Simulation summary

Task: estimate the r2SCAN+rVV10 result for the band of the O-H stretch of OH bonded to Si (3 modes per cell) at the reacting site after the step Hf-O-H* + ZrCl4 → Hf-O-ZrCl3* + HCl (earlier: HfCl4 binds at O-H and loses Cl as HCl, then H2O replaces the grafted group's Cl with OH, releasing HCl (three times)) on OH-terminated α-cristobalite SiO2(101) with 4.9 single Si-OH groups per nm² (cell area 1.6 nm²) (remark: the product may have lower forms).
Answer: d_avg of the bonds involved in the stretching mode 0.964 Å and Cartesian harmonic force constant k coupling the two atoms along their bond 49.1 eV/Å²

Q: What does r2SCAN+rVV10 give for the band of the Si-H stretch of SiH3 bonded to Si (one mode per cell) at the reacting site after the step Si2H6(g) → Si2H5* + H* (at an adatom and the nearest rest atom (bare Si and bare Si)) on clean Si(111)-2×2 with adatoms (cell area 1.5 nm²) (remark: the product may have lower forms)?
A: The d_avg of the bonds involved in the stretching mode is 1.486 Å and the Cartesian harmonic force constant k coupling the two atoms along their bond is 16.5 eV/Å².